crystal & system & method & remark & segregation energy from a substitutional site in bulk WSi2 (negative if bound) [eV] \\
\hline
Si-site Sb at the symmetric tilt grain boundary with (114) boundary plane and [1-10] tilt axis in C11b WSi2 & substituting for Si 1.7 Å from the boundary plane, one solute atom per 0.82 nm² & r²SCAN & not checked against measurements & -0.40 \\